{"compound": "tetragonal CoZn2Sn (111) surface", "space_group": "P42/mnm", "system": "no spin", "method": "r²SCAN+rVV10", "surface formation energy [J/m²]": 1.32}
{"compound": "Na4Li7Cu3SnTe9", "space_group": "C2221", "method": "r²SCAN", "modulus of elasticity in shear [GPa]": 16, "E [GPa]": 40}
{"compound": "monoclinic YZn3GaBi4", "space_group": "P21/c", "method": "r²SCAN+rVV10", "mass density [g/cm^3]": 8.61, "decomposition energy ΔEd (compound minus competing phases) [meV/atom]": 63, "energy of cohesion [eV per atom]": 2.74, "electronic density of states at the Fermi level N(EF) [per eV per atom]": 0.26}
{"compound": "Co2PtGe", "space_group": "I-4m2", "method": "r²SCAN", "modulus of elasticity in shear [GPa]": 53, "E [GPa]": 145}
{"compound": "Y2ThFe4Rh2Ge2Si4", "space_group": "I4/mmm", "method": "r²SCAN", "maximum magnetic moment on an individual atom [Bohr magnetons]": 2.73, "μ_0M_s [T]": 0.49, "absolute DOS spin polarization at EF [%]": 5, "energetic preference for ferromagnetism over the lowest-lying alternative ordering [meV per magnetic atom]": 5.2}
{"compound": "orthorhombic NiFeHfO5", "space_group": "Pca21", "method": "r²SCAN+U", "net magnetic moment μ [μB/atom]": 0.16}
{"compound": "orthorhombic GeSbAsSe5", "space_group": "P212121", "method": "r²SCAN+rVV10", "V/N [Å³ per atom]": 26.6}
{"compound": "cubic InTi2S4", "space_group": "Fd-3m", "system": "double counting: fixed, bands: pbesol, kelvin: 600", "method": "PBEsol+DMFT at 600 K with a fixed double counting, paramagnetic", "PM-state E_gap (DMFT) [eV]": 0.0, "DMFT mass renormalization": 2.10, "linear specific-heat coefficient γ (DMFT, per f.u.) [mJ/(mol K²)]": 39.5, "largest long-lived local moment of the paramagnet along a single axis from dynamical mean-field theory [Bohr magnetons]": 0.88, "max. local √⟨m_z²⟩ (DMFT) [Bohr magnetons]": 1.67}
{"compound": "trigonal YAg2ScO4", "space_group": "P-31m", "method": "r²SCAN", "computed Eg^dir [eV]": 2.75}
{"compound": "tetragonal CuIn2AsSe2", "space_group": "I-4m2", "method": "HSE06 with spin-orbit coupling", "Eg,dir − Eg (HSE06+SOC) [eV]": 0.00, "Eg(HSE06) − Eg(HSE06+SOC) [eV]": 0.08}
{"compound": "orthorhombic MoS", "space_group": "Pnma", "method": "r²SCAN+rVV10", "mass density [g/cm^3]": 6.25, "decomposition energy ΔEd (compound minus competing phases) [meV/atom]": 14, "energy of cohesion [eV per atom]": 5.27}
{"compound": "trigonal CuIn3Si2", "space_group": "P-3m1", "method": "r²SCAN", "ΔEf [eV per atom]": 0.07}
{"compound": "orthorhombic Pt2IrO6", "space_group": "Pbcn", "method": "r²SCAN", "mass density [g/cm^3]": 11.71, "decomposition energy ΔEd (compound minus competing phases) [meV/atom]": 51, "energy of cohesion [eV per atom]": 4.63}
{"compound": "SrB2O3(OH)2", "space_group": "P31m", "method": "r²SCAN+rVV10", "V/N [Å³ per atom]": 8.1}
{"compound": "Fe2Be13B", "space_group": "R-3m", "method": "r²SCAN", "remark": "the magnetic order is undecided", "maximum magnetic moment on an individual atom [Bohr magnetons]": 2.16, "μ_0M_s [T]": 0.17, "absolute DOS spin polarization at EF [%]": 0.00, "energetic preference for ferromagnetism over the lowest-lying alternative ordering [meV per magnetic atom]": -0.1}
{"compound": "monoclinic GeSeS", "space_group": "P21/c", "method": "r²SCAN+rVV10", "V/N [Å³ per atom]": 28.1}